DFT results

| formula | symmetry | experimental value | functional | result |
|---|---|---|---|---|
| Rb3Mn2Cl7 | I4/mmm | - | r2SCAN+U+rVV10 fit to orders | magnon band width W_mag (fit to spin configurations) 13 meV; paramagnetic Curie temperature θp by total-energy mapping of magnetic orders -153 K; spin-wave velocity (total-energy mapping) 6.6 km s⁻¹ |
| K2NiF4-type La2NiO4 | - | La2NiO4 (phase not stated): Curie-Weiss temperature -500 K (approximate, from high-temperature Curie-Weiss region above 200 K) | r2SCAN+U fit to orders | magnon band width W_mag (fit to spin configurations) 128 meV; paramagnetic Curie temperature θp by total-energy mapping of magnetic orders -580 K; spin-wave velocity (total-energy mapping) 52.8 km s⁻¹; MFA antiferromagnetic transition temperature T_N by energy-mapping analysis 506 K |
| MgNi3O4 | Pm-3m | - | r2SCAN+U fit to orders | magnon band width W_mag (fit to spin configurations) 127 meV; paramagnetic Curie temperature θp by total-energy mapping of magnetic orders -463 K; spin-wave velocity (total-energy mapping) 44.1 km s⁻¹; MFA antiferromagnetic transition temperature T_N by energy-mapping analysis 476 K |
| TlFeCl3 (thallium iron trichloride) | Cmmm | TlFeCl3 (P63/mmc): Curie-Weiss temperature -5.5 K (fit below about 80 K) | r2SCAN+U+rVV10 fit to orders | magnon band width W_mag (fit to spin configurations) 32 meV; paramagnetic Curie temperature θp by total-energy mapping of magnetic orders -304 K; spin-wave velocity (total-energy mapping) 14.3 km s⁻¹ |
| AgCr4InSe8 | F-43m | - | r2SCAN fit to orders | magnon band width W_mag (fit to spin configurations) 82 meV; paramagnetic Curie temperature θp by total-energy mapping of magnetic orders 356 K; spin wave stiffness coefficient from exchange constants fitted to spin configurations 112 meV Å² |
| F6FeKNi | P42/mmc | - | r2SCAN+U fit to orders | magnon band width W_mag (fit to spin configurations) 91 meV; paramagnetic Curie temperature θp by total-energy mapping of magnetic orders -383 K; spin-wave velocity (total-energy mapping) 18.8 km s⁻¹; MFA antiferromagnetic transition temperature T_N by energy-mapping analysis 409 K |
| manganosite (manganous oxide) | - | Curie-Weiss temperature -610 K (fcc) | r2SCAN+U fit to orders | magnon band width W_mag (fit to spin configurations) 26 meV; paramagnetic Curie temperature θp by total-energy mapping of magnetic orders -407 K; spin-wave velocity (total-energy mapping) 10.1 km s⁻¹; MFA antiferromagnetic transition temperature T_N by energy-mapping analysis 147 K |
| BaF2NiO | P4/mmm | - | r2SCAN+U fit to orders | magnon band width W_mag (fit to spin configurations) 87 meV; paramagnetic Curie temperature θp by total-energy mapping of magnetic orders -378 K; spin-wave velocity (total-energy mapping) 32.2 km s⁻¹; MFA antiferromagnetic transition temperature T_N by energy-mapping analysis 337 K |